DFT-HSE06 run on monoclinic hafnium dioxide, yttrium-yttrium pair (Y_Hf–Y_Hf), charge -1, spin 1/2, about C1 symmetry, nucleus: Hf with 7 O at 2.05 to 2.21 Å, 2.09 Å from the atom with the most spin (remark: a lower, rearranged state exists; the isotropic part lacks core polarization) finished: ¹⁷⁷Hf principal hyperfine coupling constant (smallest in magnitude) = -20.4 MHz, intermediate-magnitude principal value of the ¹⁷⁷Hf hyperfine tensor = -21.7 MHz, ¹⁷⁷Hf principal hyperfine coupling constant (largest in magnitude) = -23.4 MHz
DFT-HSE06 run on HZO (HfZrO4) (Pc), fluorine-gallium pair (F_O–Ga_Hf), polar orthorhombic phase, Hf and Zr in alternate (001) planes, charge +1, spin 1/2, on the O site with 2 Hf and 1 Zr at a mean 2.11 Å, about C1 symmetry, nucleus: Hf with 7 O at 2.01 to 2.40 Å, 2.4 Å from the atom with the most spin (remark: a lower, rearranged state exists; the isotropic part lacks core polarization) finished: ¹⁷⁷Hf principal hyperfine coupling constant (smallest in magnitude) = -9.25 MHz, intermediate-magnitude principal value of the ¹⁷⁷Hf hyperfine tensor = -9.79 MHz, ¹⁷⁷Hf principal hyperfine coupling constant (largest in magnitude) = -11.5 MHz
DFT-HSE06 run on α-quartz silicon dioxide, carbon-hafnium pair (C_Si–Hf_Si), charge +1, spin 1/2, about C1 symmetry, nucleus: Hf with 4 O at 1.89 to 2.04 Å, part of the defect, 2.94 Å from the atom with the most spin (remark: the isotropic part lacks core polarization) finished: ¹⁷⁷Hf principal hyperfine coupling constant (smallest in magnitude) = -0.89 MHz, intermediate-magnitude principal value of the ¹⁷⁷Hf hyperfine tensor = -0.95 MHz, ¹⁷⁷Hf principal hyperfine coupling constant (largest in magnitude) = -1.20 MHz
DFT-HSE06 run on HfSiO4 (I41/amd), N on O's site next to Ti on Hf's site, charge 0, spin 1/2, about Cs symmetry, nucleus: Hf with 7 O at 2.10 to 2.28 Å and 1 N at 2.31 Å, 2.31 Å from the atom with the most spin (remark: the isotropic part lacks core polarization) finished: ¹⁷⁷Hf principal hyperfine coupling constant (smallest in magnitude) = -15.4 MHz, intermediate-magnitude principal value of the ¹⁷⁷Hf hyperfine tensor = -15.6 MHz, ¹⁷⁷Hf principal hyperfine coupling constant (largest in magnitude) = -17.2 MHz